When Cl2 on fluorinated TiO2(101) (anatase) carrying 5.2 terminal F and 5.2 bridging F per square nanometre (coverage 0.86 per nm², intact) is calculated with ωB97M-V//r²SCAN+rVV10 (remark: not checked against measurements), the adsorbate binding energy Eb (more negative = stronger binding) is -0.25 eV.

When an oxygen interstitial complexed with gallium-site aluminum (O_{i}–Al_{Ga}) in InGaZnO4 (space group P2/m, #10) (with its cations ordered, net spin 1 μB at charge +1 and 0 μB at charge 0) is calculated with HISS, the mass-weighted lattice relaxation ΔQ between the +1 and 0 charge states is 3.16 amu^½ Å and the max. atomic displacement, +1/0 is 0.14 Å.

When nitrogen in an interstitial position complexed with hafnium-site titanium (N_{i}–Ti_{Hf}) in monoclinic HfO2 (net spin 0 μB at charge -1 and 1 μB at charge -2, in a metastable form at charge -1) is calculated with HISS (remark: one charge is never the lowest (negative U); such values missed their lab check), the relaxation energy in charge state -1, from the equilibrium geometry of charge state -2 is 1.00 eV, the HR factor, q = -1, starting at the q = -2 geometry is 17, the energy of the effective phonon mode at charge -1, 1D configuration coordinate for the -1/-2 transition is 52 meV, the relaxation energy in charge state -2, from the equilibrium geometry of charge state -1 is 1.05 eV, the HR factor, q = -2, starting at the q = -1 geometry is 19 and the energy of the effective phonon mode at charge -2, 1D configuration coordinate for the -1/-2 transition is 50 meV.

We ran HSE06 on near-interface P_Si–H complex in HfO2/SiO2/Si0.75Ge0.25(001) with Si0.75Ge0.25 strained to Si (7.3 Å into the Si0.75Ge0.25 from interface 1, the upper (001) face of Si0.75Ge0.25 against SiO2) (remark: one site in one model; the passivant doesn't stay bonded at the defect; not checked against measurements) and found that its E_bind(H) (relative to the isolated atom, εF at the VBM of Si0.75Ge0.25, positive if exothermic) is 0.87 eV.

When the reaction O-H* + SnMe(NMe2)3 → O-Sn(NMe2)3* + CH4 (first ligand exchange) on α-cristobalite SiO2(101) with 4.9 single silanols per nm² (1.63 nm² cell) is calculated with HSE06-D3(BJ)//r²SCAN+rVV10 (remark: not checked against measurements), the energy change on reactant adsorption (adsorbed minus separated) is -1.41 eV, the ΔE from infinitely separated reactants to infinitely separated products is -1.68 eV, the ΔE_rxn from separated reactants to products still adsorbed on the surface is -1.84 eV and the energy of desorption of the volatile reaction product is 0.16 eV.

When diffusion of zinc along the Σ3 (112)[1-10] symmetrical tilt grain boundary in body-centered cubic molybdenum is calculated with RPBE (remark: the same calculation in r2SCAN missed its lab check), the substitutional Zn energy relative to the most stable Zn site there is 0.00 eV and the energy difference between the substitutional Zn–vacancy pair on Mo sites and the most stable state of Zn there is 2.30 eV.

We ran ωB97M-V without VV10//ωB97X-D3(BJ) on gaseous P(iPr)3 (name: triisopropylphosphine) and found that its permanent electric dipole moment is 1.30 D.

We ran r2SCAN on C on Si's site next to Hf on Si's site in beta-Si3N4 (space group P63/m) (charge -2, atom: C with 2 N at 1.31 to 1.38 Å and 1 Si at 2.03 Å, part of the defect) and found that its ground-state Bader charge of C is 0.69 e.

We ran PBEsol ΔSCF on r²SCAN+rVV10 geometries on a Cl atom (bonded to Al of the surface) of reacted Cl2 (split into Cl (on Al) and Cl (on N)) on bare AlN(10-10) surface (coverage 1.08 per nm²) (remark: not checked against measurements; other products may be lower) and found that its Cl 2p3/2 binding energy minus that of Cl bonded to Cl in gaseous Cl2 is -4.37 eV.

When lithium-site erbium (Er_{Li}) in ferroelectric LiNbO3 (with the pure elements as reservoirs) is calculated with rev-vdW-DF2 with HSE06 band edges (remark: the guest's 4f shell is frozen; not checked against measurements), the energy of defect formation with the Fermi level at the gap centre is -4.25 eV and the favoured charge state with the Fermi energy at the middle of the band gap is 2 e.

When aqueous-phase oxidation of the Si-Si bond of SiH3-SiH3 (Si cluster model) by HO2⁻ (1 further explicit water, etchant at 1 mol/L, an alternative to the lowest path found, multistep oxidation) is calculated with r²SCAN-D4/SMD//B3LYP-D4 (remark: this method missed its lab check; with so few waters the barrier may be far off), the maximum Gibbs energy rise from the reactants or any minimum to a later transition state at 25 °C is 26.5 kJ mol⁻¹.

We ran r2SCAN on an O atom (bonded to 2 In and 1 Zn; 2.94 Å from the defect) at an O vacancy holding two H (charge 0; as two H on metals; the missing O was bonded to 2 In, 1 Ga and 1 Zn; nearest metals Zn at 2.1 Å, In at 2.2 Å, Ga at 2.3 Å, In at 2.4 Å and In at 3.3 Å) in amorphous In-Ga-Zn oxide (In:Ga:Zn = 1:2:1) (remark: such values missed their lab check; a learned potential made the glass) and found that its ¹⁷O quadrupole coupling C_Q (eQV_zz/h) is 4.71 MHz and its quadrupolar asymmetry parameter ηQ is 0.17.

We ran r²SCAN+rVV10 on a surface Cu atom (bonded to O, and to Cl of the adsorbate; 0.8 Å below the adsorbate-free surface's top heavy atom; one of 2 alike) beside reacted Si2Cl6 (split into Cl4Si2 (on Cu and O) and 2 × Cl (on Cu)) on bare Cu2O(111) surface (coverage 0.81 per nm²) (remark: another termination may be more stable; the surface is metastable, as it has a lower form; other products may be lower) and found that its internuclear distance of the copper-oxygen bond is 1.84 Å and its r(Cu_surf–Cl_ads) is 2.09 Å.

When beryllium in an interstitial position complexed with gallium-site manganese (Be_{i}–Mn_{Ga}) in GaN (charge +2, spin 2, about Cs symmetry, nucleus: Ga with 4 N at 1.92 to 1.95 Å, 3.24 Å from the atom with the most spin, mean of 2 alike) is calculated with DD-PBE0 on HSE06 geometries (remark: the isotropic part lacks core polarization), the isotropic hyperfine parameter a(⁶⁹Ga) is 16.4 MHz and the b(⁶⁹Ga) (axial hf term, A∥ = a + 2b) is 1.14 MHz.

We ran r2SCAN on an O atom (bonded to 2 In and 2 Zn; 3.00 Å from the defect) at an O vacancy with one H 2.3 Å away (charge -1; as H on metal; the missing O was bonded to 1 In and 3 Zn; the metals nearest to the vacant site are In at 1.9 Å, Zn at 2.0 Å, Zn at 2.2 Å, Zn at 2.2 Å and In at 3.0 Å) in In-Zn-O in the amorphous phase (In:Zn at. ratio 1:1) (remark: such values missed their lab check; a learned potential made the glass; it may ionize in a larger cell; metals trap two of the electrons, and in HSE06 such forms are almost never as stable as charge +1; the sign means little, as η is near 1) and found that its ¹⁷O quadrupole coupling C_Q (eQV_zz/h) is 1.67 MHz and its quadrupolar asymmetry parameter ηQ is 0.95.

We ran binary-encounter-Bethe (BEB) theory on G0W0 levels//ωB97X-D3(BJ) on gaseous LaMe (name: methyllanthanum) (remark: not checked against measurements) and found that its total electron-impact ionization cross section Q_ion(50 eV) is 12.4 Å², its total electron-impact ionization cross section Q_ion(70 eV) is 11.8 Å², its total electron-impact ionization cross section Q_ion(100 eV) is 10.7 Å², its total electron-impact ionization cross section Q_ion(200 eV) is 7.69 Å², its total electron-impact ionization cross section Q_ion(500 eV) is 4.23 Å² and its total electron-impact ionization cross section Q_ion(1000 eV) is 2.50 Å².

When Ga2O3 (space group R-3c, #167) (corundum-type structure, in tension along [10-10], other stresses relaxed) is calculated with r2SCAN (remark: not checked against measurements), the engineering strain at the peak of the tensile stress–strain curve is 10 %.

When gaseous VMe2 (name: dimethylvanadium) is calculated with G0W0@ωB97X-D3(BJ)//ωB97X-D3(BJ) (remark: not checked against measurements), the BE of occupied level 1 (levels counted from the highest, degeneracies grouped) is 7.9 eV, the BE of occupied level 2 (levels counted from the highest, degeneracies grouped) is 8.2 eV, the BE of occupied level 3 (levels counted from the highest, degeneracies grouped) is 8.3 eV, the BE of occupied level 4 (levels counted from the highest, degeneracies grouped) is 8.9 eV, the BE of occupied level 5 (levels counted from the highest, degeneracies grouped) is 9.1 eV and the BE of occupied level 6 (levels counted from the highest, degeneracies grouped) is 9.8 eV.

When the gas-phase formation of SiI2(CH2CH3)2 and ZnH(C2H5) from SiHI2CH2CH3 and Zn(C2H5)2 via ligand exchange is calculated with PW6B95-D3(BJ)//ωB97X-D3(BJ) (remark: not checked against measurements), the H(TS) − H(separated reactants) at 298 K on the singlet (S = 0) surface is 92.9 kJ mol⁻¹.

When magnesium-site gold (Au_{Mg}) in MgAl2O4 spinel is calculated with G₀W₀@r²SCAN + r²SCAN relaxation energies (remark: spin-orbit coupling matters here, and is left out; less sure for a partly filled d or f shell; the host's gap may be too narrow; not converged with the cell's size; not checked against measurements), the (0/+1) thermodynamic transition level above the valence band edge is 2.46 eV and the (-1/0) thermodynamic transition level above the valence band edge is 4.08 eV.

We ran optB88-vdW//rev-vdW-DF2 on the reaction SiHCl3* → SiHCl2* + Cl* on Si-terminated TaSi2(10-12) precovered with 7.9 Cl per nm² (1.53 nm² cell) (remark: the same calculation in rev-vdW-DF2 missed its lab check on clean surfaces' barriers; the surface itself rearranges; the layer rearranges into a lower form than its reference; the layer has a lower arrangement that the search missed; counts from the reactant's rearranged layer; the top may be too high, as its layer is in a higher form than the reactant's; may include a further rebuilding of the surface) and found that its activation energy from the adsorbed reactant is 1.83 eV.

When Cu diffusion along the coincidence interface of Ru(0001) with Ti-terminated TiN(111) (matched at 16:13 surface cells, rotated by 13.9°, TiN strained by 0.3% and 0.3%) is calculated with RPBE (remark: the same calculation in r2SCAN missed its lab check; an idealized interface), the E_segr vs the solute in its ground-state site in bulk Ru (<0 = bound) is -0.58 eV.

We ran ωB97M-V//ωB97X-D3(BJ) on gaseous Ru(NH2)(CO)2 (name: amidodicarbonylruthenium) (remark: not checked against measurements) and found that its AEA is 1.85 eV.

When the Ge-Ge bond oxidation of GeH(OH)2-GeH3 (germanium cluster model) by H2O2 with NH3 in aqueous solution (3 further explicit waters, etchant at 1 mol/L, its parts already together, multistep oxidation) is calculated with PBE0-D3(BJ)/SMD//B3LYP-D4 (remark: this method missed its lab check; ωB97M-V's barriers for Ge and SiGe are far above those from measured etch rates), the maximum Gibbs energy rise from the reactants or any minimum to a later transition state at 25 °C is 92.0 kJ mol⁻¹ and the common logarithm of the transition-state theory (TST) rate per bond per second with 1 molar pre-associated etchant at 25 °C is -3.3.